Ti5In4 in I4/mmm
functional: mBEEF
remark: doubtful: it includes the strain energy of another functional's geometry
formation energy: -0.19 eV per atom

MgHfO3(10-11) surface in R-3, slab thickness = 8.7 Å
functional: HSEsol
calculated smallest direct gap: 5.313 eV

6H-Ba4Ta2O9 in P63/m, Sr replacing Ta, 1 in every 4 substituted
functional: DFT (r2SCAN)
net spin moment of the cell: 3 μB
largest spin moment on one atom: 0.951 μB

Ti3VGeSi7 in P2, neutral Ti vacancy (next to 10 Si), 36-atom cell
functional: DFT (r2SCAN)
density of states within about 0.4 eV of the Fermi level: 0.391 states/eV per atom